First-principles data

optB88-vdW//r²SCAN+rVV10 gives the reaction C11H19O2* + H2 → Hthd + H* at a full inhibitor layer of 2,2,6,6-tetramethyl-3,5-heptanedione (enol) (bound by Hthd → C11H19O2* + ½ H2; 1.9 per nm²) on clean Ru(0001) (1.57 nm² cell) (remark: r2SCAN+rVV10 missed its lab check on layers' densities and losses; a barrierless path may exist) an energy barrier with respect to the adsorbed state of 0.70 eV, a ΔETS (vs. separated reactants) of 0.29 eV and a maximum barrier from a local minimum on the reaction path of 0.75 eV.